* ditungsten carbide [P-31m], Mn diffusing by the vacancy mechanism, on W's site, paired with a vacancy of W: PBEsol on r²SCAN geometries magnetic moment of Mn in the lowest-energy state 2.04 μ_B
* molybdenum phosphide [P-6m2], Mn diffusing by the vacancy mechanism, on Mo's site, paired with a vacancy of Mo: RPBE on r²SCAN geometries m_Mn at the TS 2.11 μ_B
* rhodium [Fm-3m], Mn–Mn solute pair (both atoms on Rh lattice sites), 108-site supercell, 4.65 Å apart, on lattice sites 4.66 Å apart, sharing 2 host neighbours, antiparallel moments: r2SCAN (remark: this functional magnetizes the host in some of these cells, perhaps spuriously) Mn magnetic moment 3.72 μ_B